According to r²SCAN, L12 lanthanum tristannide (remark: doubtful) has a density of states within about 0.2 eV of the Fermi level of 0.556 states/eV per atom. At the GGA-PBEsol level, Sn3Ge2 (P4/mbm) (remark: doubtful) shows a density of states within about 0.2 eV of the Fermi level of 0.524 states/eV per atom. According to RPBE, TiTaSiGe (Pmm2) has a density of states within about 0.2 eV of the Fermi level of 0.488 states/eV per atom. At the GGA-PBE level, TaW3N4 (Amm2) (ε_biax = +1% in the (001) plane) shows a density of states within about 0.2 eV of the Fermi level of 0.486 states/eV per atom, an energy relative to the unstrained cell of 4.698 meV/atom and a mean in-plane stress, positive in tension of 7.220 GPa. According to GGA-PBEsol, Ni2PAs (P-6m2) (ε_biax = +1% in the (0001) plane) has a density of states within about 0.2 eV of the Fermi level of 0.525 states/eV per atom, an energy relative to the unstrained cell of 2.185 meV/atom and a mean in-plane stress, positive in tension of 2.745 GPa. At the GGA-PBE level, CsCl-type cobalt monosilicide (Pm-3m) (ε_biax = +1.2% in the (111) plane) shows a density of states within about 0.2 eV of the Fermi level of 0.824 states/eV per atom, a mean Fermi velocity of 2.500 10⁵ m/s, a spin polarisation near the Fermi level of -58.13 %, a largest spin moment on one atom of 0.617 μB, an energy relative to the unstrained cell of 2.604 meV/atom and a mean in-plane stress, positive in tension of 3.318 GPa. At the PBE+D3(BJ) level, SnReSSe3 (P3m1) (ε_biax = -3% in the (0001) plane) shows a density of states within about 0.2 eV of the Fermi level of 0.673 states/eV per atom, an energy relative to the unstrained cell of 15.69 meV/atom and a mean in-plane stress, positive in tension of -2.693 GPa. According to GGA-PBE, CdAgZn2 (Fm-3m) (cell parameters taken from MgAgZn2) has a density of states within about 0.2 eV of the Fermi level of 0.180 states/eV per atom and a mean Fermi velocity of 15.73 10⁵ m/s. At the vdW-DF-cx level, MoReS4 (P-6m2) shows a density of states within about 0.2 eV of the Fermi level of 0.615 states/eV per atom, a spin polarisation near the Fermi level of 19.52 % and a largest spin moment on one atom of 0.355 μB. At the GGA-PBE level, Pt3GeSi (Cmcm) ((001)-plane biaxial strain: -3%, cell clamped out of plane) (remark: doubtful) shows a density of states within about 0.2 eV of the Fermi level of 0.319 states/eV per atom and an energy relative to the unstrained cell of 37.19 meV/atom. At the LAK level, TiCrRu2N4 (P3m1) (at 2.5 GPa) shows a density of states within about 0.2 eV of the Fermi level of 0.546 states/eV per atom. At the DFT-LDA level, ZrW2Mo (P2/m) (+4.5% shear deformation between [001] and [010]) shows a density of states within about 0.2 eV of the Fermi level of 0.780 states/eV per atom and a mean Fermi velocity of 4.978 10⁵ m/s. According to rev-vdW-DF2, LaFeGe3 (I4mm) has a density of states within about 0.2 eV of the Fermi level of 0.495 states/eV per atom. According to r²SCAN, zirconium mononitride (P63/mmc) has a density of states within about 0.2 eV of the Fermi level of 0.290 states/eV per atom. According to rev-vdW-DF2, Rb2CdHfSe4 (P-6m2) (+1.5% biaxial strain in the (0001) plane, other dimensions held) (remark: doubtful) has a density of states within about 0.2 eV of the Fermi level of 0.550 states/eV per atom. At the PBE+SOC level, 2H-TaS2 (P63/mmc) (at 3 GPa) shows a density of states within about 0.2 eV of the Fermi level of 0.726 states/eV per atom.